Within rev-vdW-DF2//r²SCAN+rVV10, the reaction F* + HfCl4 → Cl* + HfFCl3 on amorphous HfO2 slab terminated by 6.7 F per nm² (surface cell area 1.19 nm²) (remark: not checked against measurements; one patch of a glass that a learned potential made; the slab has a lower form) is found to have an energy change of reaction from isolated reactants to adsorbed products of -1.31 eV, an overall energy change of reaction from isolated reactants to isolated products of 0.05 eV and a reaction energy for desorption of the gaseous product of 1.37 eV.
The reaction O-H* + Ni(dmap)2 → O-Ni(dmap)* + Hdmap (Ni(dmap)2 = bis(1-dimethylamino-2-propoxo)nickel) on methylated amorphous SiO2 with 2.8 Si-CH3/nm² and 1.4 OH/nm² (model of SiOCH) (surface cell area 1.45 nm²) was studied in optB88-vdW//r²SCAN+rVV10 (remark: not checked against measurements; one patch of a glass that a learned potential made; the slab may have a lower form), where its energy change of reaction from isolated reactants to adsorbed products equals -0.90 eV, its overall energy change of reaction from isolated reactants to isolated products equals 0.33 eV and its reaction energy for desorption of the gaseous product equals 1.23 eV.